harmonic transition-state theory on RPBE//rev-vdW-DF2 predicts that the reaction Co(iPr-dad)2* → Co(CH3CH(CH3)NCHCNCH(CH3)CH3)(iPr-dad)* + H* on Si-terminated CoSi2(111) precovered with 4.0 I per nm² (1.49 nm² cell, iPr-dad: 1,4-diisopropyl-1,4-diazabutadiene) (remark: may be too fast, as any rise to the separated fragments isn't counted; the reactant is unbound in this method, so this means little) has a log10 k_fwd (s⁻¹) at 200 °C of -3.4, a log10 k_fwd (s⁻¹) at 300 °C of -0.6 and a log10 k_fwd (s⁻¹) at 400 °C of 1.5.

r2SCAN+rVV10 gives a C atom (in C2H5S; bonded to 3 H and C) of reacted EtSH (split into C2H5S (on Al) and H (on O)) on clean a-Al2O3 slab (adsorbed at a surface density of 0.90 × 10¹⁴ per cm²) (remark: one small patch, and a learned potential made the glass; other products may be lower) a length of the shortest carbon–hydrogen bond of 1.09 Å, a longest C-H bond distance of 1.10 Å, a d(C–C) of 1.52 Å and a vertical offset Δz from the highest non-H atom of the pre-adsorption surface of 1.7 Å.

detailed balance with unit sticking on rev-vdW-DF2 gives Al(C2H5)Br2 on Al-terminated D0₂₃-ZrAl3(110) (remark: this method missed its lab check on binding energies) a log10 of the thermal desorption rate constant k_des in s⁻¹ at 200 °C of -4.0, a log10 of the thermal desorption rate constant k_des in s⁻¹ at 300 °C of -0.2 and a log10 of the thermal desorption rate constant k_des in s⁻¹ at 400 °C of 2.4.

r2SCAN+rVV10 gives the reaction O-Zr(NEtMe)3* + H2O + H2O → O-Zr(NEtMe)2(OH)* + HNEtMe + H2O (co-reactant's ligand exchange; following O-H* + Zr(NEtMe)4 → O-Zr(NEtMe)3* + HNEtMe; the grafted Zr is bonded to one O and one OH of the surface) on (101) face of α-cristobalite (SiO2) bearing 4.9 single silanols (≡Si–OH) per square nanometre (1.63 nm² supercell) a zero-point correction to the co-adsorption energy of both molecules before reaction of 0.22 eV.

HSE06 on r2SCAN geometries gives an H on metal at an O vacancy holding one H (charge -1; with two electrons trapped on metals) in low-density amorphous structure of InGaZnO4 at 5.53 grams per cubic centimetre (remark: such values missed their lab check, which had only other elements; a learned potential made the glass; some sites may ionize in a larger cell; some sites aren't minima in HSE06; some sites include a lasting rearrangement of the glass; most sites are probably less stable than at charge +1) a site-averaged ²H NMR quadrupolar coupling magnitude C_Q (29 sites) of 0.065 MHz, a ²H C_Q magnitude (min. of 29 sites) of 0.024 MHz, an unsigned quadrupolar coupling C_Q of the ²H nucleus, greatest value among 29 sites of 0.093 MHz, a ²H C_Q magnitude std. dev. (1σ, 29 sites) of 0.018 MHz and a site-averaged ²H quadrupolar coupling magnitude abs(C_Q) over 6 sites bonded to 1 Ga of 0.074 MHz.

DFT (r2SCAN) predicts that a Ga atom (bonded to 4 O; 2.65 Å from the defect) at interstitial H (charge -1; as H on metal; nearest metals Zn at 1.6 Å, Ga at 1.9 Å, Ga at 2.7 Å, Zn at 2.7 Å and Zn at 3.6 Å) in amorphous In-Ga-Zn-O (In:Ga:Zn = 1:3:2) (remark: not checked against measurements; a learned potential made the glass; usually not the lowest form at this charge; without the cell's charged background, about 0.2 eV higher per unit of positive charge; with the core hole its sign may differ) has a Ga 1s BE shift (initial state only) vs. mean Ga BE of the defect-free film of -0.07 eV and an initial-state contribution to the Ga 1s binding energy shift, referenced to the same atom with no defect present of -0.12 eV.

r2SCAN+rVV10 predicts that WSe2 in P63/mmc, no. 194 (2H, (0001)[1-100] shear, all other stress components relaxed) has a minimum W–Se distance at maximum stress among atoms that are neighbors in the unstrained crystal of 2.53 Å and a max. W-Se interatomic distance at max. stress (zero-strain neighbor list) of 2.53 Å.

PBE0-D3(BJ)/SMD//B3LYP-D4 predicts that the aqueous etch step in which acetic acid breaks the W-O bond of the WO3 model cluster WO2(OH)-OWO2OH (1 M etchant, 3 more waters treated explicitly, bond from the metal to the incoming group forms first) (remark: this method missed its lab check; the change with temperature is unreliable; the metal has fewer neighbors than in many solids, so may react far more easily than its film; the metal may hold too few waters; ωB97M-V's barriers on metals are below measured ones; forms with a further bridge, which can be much lower, were left out) has a log10 of the pseudo-first-order Eyring rate constant per bond in s⁻¹ at 80 °C and 1 mol/L etchant of 6.8.